Calculations on Na2O2 in P-62m with r²SCAN yield a powder d_eff of 0.22 pm/V, a maximum SHG coefficient d for parallel pump and harmonic polarizations of 0.32 pm/V and a Miller's ratio of 0.087 pm/V.